Simulation summary

CaMgPt$_2$Al (100) (I-4m2, tetragonal), 12.3-Å-thick slab; LDA (remark: doubtful: it includes the strain energy of another functional's geometry); surface energy σ 1.23 J/m2
pyrite-type MgTe2 (Pa-3), (110) surface, 7.4 Å film; r²SCAN; surface energy σ 0.50 J/m2
Sr$_5$O$_4$ (101) (I4/m, tetragonal), 8.8-Å-thick slab; r2SCAN+D3(BJ)-ATM; surface energy σ 0.74 J/m2
hR24-WB3 (R-3m), (10-10) surface, 4.5 Å film; r²SCAN; surface energy σ 3.59 J/m2